Calculated properties

Compound  Space group  Theory  Refractive index at long wavelengths  Electronic permittivity  Refractive index at 589 nm  Birefringence at long wavelengths  Birefringence at 589 nm  Abbe number
orthorhombic SrPbGeO4  P2_12_12_1  r²SCAN shifted to the HSE06 gap  1.97  3.89  2.02  0.012  0.016  27